GaInPd4ScZn (space group No. 71)
functional: PBEsol
ΔEf: -0.7 eV/atom

S5Sn4 (space group No. 87)
functional: PBEsol
ΔEf: -0.4 eV/atom

Hf3LaO14Y3Zr (space group No. 166)
functional: SevenNet-0 (machine-learned potential)
ΔEf: -3.6 eV/atom

AgPt5Zn6 (space group No. 65)
functional: PET-OMAD-S (machine-learned potential)
ΔEf: -0.5 eV/atom

Cd5SSe4 (space group No. 82)
functional: vdW-DF2
remark: doubtful: it includes the strain energy of another functional's geometry
ΔEf: -0.7 eV/atom

AlCo5 (space group No. 189)
functional: PBEsol
ΔEf: -0.1 eV/atom

ScW5 (space group No. 12)
functional: HSE06
ΔEf: 0.2 eV/atom

BiO12Sb3W2 (space group No. 8)
functional: PBEsol
ΔEf: -1.7 eV/atom